{"compound": "lanthanum borogermanate stillwellite", "space_group": "P3_1", "method": "r2SCAN", "E_f [eV atom⁻¹]": -2.78}
{"compound": "tetragonal Sc3TiNi4 (111) surface", "space_group": "P4/mmm", "system": "spin-restricted", "method": "r2SCAN", "specific surface energy [J m-2]": 1.62}